Calculated properties

| Formula | System | Method | Remark | Result |
|---|---|---|---|---|
| an isolated pair of neutral Sc and Re atoms | lowest electronic state found, relative to the separate atoms | scalar-relativistic Hartree-Fock | not checked against measurements; lacks spin-orbit coupling, which matters here | V(r = 1 Å) 139.4 eV; V(r = 1.1 Å) 87.51 eV; V(r = 1.2 Å) 55.67 eV; V(r = 1.3 Å) 35.69 eV; V(r = 1.4 Å) 23.08 eV; V(r = 1.5 Å) 15.04 eV |
| isolated neutral Ba–Pb diatomic system | lowest electronic state found, relative to the separate atoms | scalar-relativistic LDA | not checked against measurements | V(r = 0.9 Å) 603.6 eV; V(r = 1 Å) 384.1 eV; V(r = 1.1 Å) 249.2 eV |
| an isolated pair of neutral Cd and Sn atoms | lowest electronic state found, relative to the separate atoms | scalar-relativistic ωB97M-V | not checked against measurements | V(r = 0.35 Å) 9056.4 eV; V(r = 0.4 Å) 6272.8 eV; V(r = 0.45 Å) 4550.8 eV; V(r = 0.5 Å) 3393.8 eV; V(r = 0.6 Å) 1933.2 eV; V(r = 0.7 Å) 1115.1 eV |
| isolated neutral Ne–Kr diatomic system | lowest electronic state found, relative to the separate atoms | scalar-relativistic Hartree-Fock | the same calculation in r2SCAN missed its lab check on noble gases' repulsion below 80 eV | V(r = 2.8 Å) 0.135 eV; V(r = 3 Å) 0.064 eV |
| isolated neutral S–Re diatomic system | lowest electronic state found, relative to the separate atoms | scalar-relativistic r2SCAN | not checked against measurements | V(r = 0.6 Å) 908.7 eV; V(r = 0.7 Å) 536.2 eV; V(r = 0.8 Å) 327.4 eV; V(r = 0.9 Å) 201.2 eV |
| isolated neutral Se–Te diatomic system | lowest electronic state found, relative to the separate atoms | scalar-relativistic PBE0 | not checked against measurements | V(r = 0.7 Å) 872.3 eV; V(r = 0.8 Å) 530.9 eV; V(r = 0.9 Å) 326.1 eV; V(r = 1 Å) 206.2 eV; V(r = 1.1 Å) 134.3 eV; V(r = 1.2 Å) 89.01 eV |
| an isolated pair of neutral Te and Cs atoms | lowest electronic state found, relative to the separate atoms | scalar-relativistic ωB97M-V | not checked against measurements | V(r = 2.4 Å) 0.658 eV; V(r = 2.6 Å) -0.975 eV; V(r = 2.8 Å) -1.816 eV |
| isolated neutral Mn–Y diatomic system | lowest electronic state found, relative to the separate atoms | scalar-relativistic ωB97M-V | not checked against measurements | V(r = 1.2 Å) 38.58 eV; V(r = 1.3 Å) 23.57 eV; V(r = 1.4 Å) 14.45 eV; V(r = 1.5 Å) 8.860 eV; V(r = 1.6 Å) 5.521 eV; V(r = 1.8 Å) 2.382 eV |
| an isolated pair of neutral Cs and Tl atoms | lowest electronic state found, relative to the separate atoms | scalar-relativistic r2SCAN | not checked against measurements; lacks spin-orbit coupling, which matters here | V(r = 1.2 Å) 163.5 eV; V(r = 1.3 Å) 110.2 eV; V(r = 1.4 Å) 75.61 eV; V(r = 1.5 Å) 52.58 eV; V(r = 1.6 Å) 36.92 eV; V(r = 1.8 Å) 18.53 eV |
| an isolated pair of neutral Mn and Br atoms | lowest electronic state found, relative to the separate atoms | scalar-relativistic PBE0 | not checked against measurements | V(r = 1.2 Å) 45.39 eV; V(r = 1.3 Å) 28.51 eV; V(r = 1.4 Å) 17.55 eV; V(r = 1.5 Å) 10.31 eV; V(r = 1.6 Å) 5.504 eV; V(r = 1.8 Å) 0.282 eV |
| isolated neutral V–Zn diatomic system | lowest electronic state found, relative to the separate atoms | scalar-relativistic MP2 | not checked against measurements | V(r = 1.2 Å) 35.86 eV; V(r = 1.3 Å) 23.89 eV; V(r = 1.5 Å) 10.37 eV; V(r = 1.6 Å) 6.924 eV; V(r = 1.8 Å) 2.986 eV; V(r = 2 Å) 1.156 eV |
| isolated neutral N–Zn diatomic system | lowest electronic state found, relative to the separate atoms | scalar-relativistic CCSD(T) | not checked against measurements; less sure, as one determinant describes the pair poorly | V(r = 1.5 Å) 2.167 eV; V(r = 1.6 Å) 1.271 eV |
| an isolated pair of neutral Be and Ni atoms | lowest electronic state found, relative to the separate atoms | scalar-relativistic ωB97M-V | not checked against measurements | V(r = 0.1 Å) 8026.6 eV; V(r = 0.125 Å) 5604.6 eV; V(r = 0.15 Å) 4093.0 eV; V(r = 0.2 Å) 2350.5 eV; V(r = 0.25 Å) 1441.2 eV; V(r = 0.3 Å) 933.7 eV |
| isolated neutral N–Ca diatomic system | lowest electronic state found, relative to the separate atoms | scalar-relativistic Hartree-Fock | not checked against measurements | V(r = 0.1 Å) 10352.2 eV; V(r = 0.125 Å) 7276.0 eV; V(r = 0.15 Å) 5374.7 eV; V(r = 0.2 Å) 3184.3 eV; V(r = 0.25 Å) 2008.3 eV; V(r = 0.3 Å) 1332.4 eV |
| isolated neutral Si–V diatomic system | lowest electronic state found, relative to the separate atoms | scalar-relativistic MP2 | not checked against measurements | V(r = 0.15 Å) 11082.1 eV; V(r = 0.2 Å) 6336.5 eV; V(r = 0.25 Å) 4023.1 eV; V(r = 0.3 Å) 2738.1 eV; V(r = 0.35 Å) 1862.5 eV; V(r = 0.4 Å) 1300.8 eV |
| isolated neutral Rb–Rh diatomic system | lowest electronic state found, relative to the separate atoms | scalar-relativistic MP2 | not checked against measurements | V(r = 0.45 Å) 3416.5 eV; V(r = 0.5 Å) 2443.6 eV; V(r = 0.6 Å) 1359.3 eV; V(r = 0.7 Å) 814.8 eV; V(r = 0.8 Å) 501.4 eV; V(r = 0.9 Å) 305.8 eV |